Simulation summary

model SiOCH: methylated a-SiO2, 2.8 Si-CH3 nm⁻², 1.4 OH nm⁻², (2,4-dimethylpentadienyl)(ethylcyclopentadienyl)ruthenium adsorbed on a full inhibitor layer of acetic acid (bound by AcOH + OH* → C2H3O2* + H2O; 0.7 per nm²), surface cell area 1.45 nm²; rev-vdW-DF2//r2SCAN+rVV10 (remark: not checked against measurements; one patch of a glass that a learned potential made; the slab may have a lower form); molecular ΔE_ads (negative for binding): -0.62 eV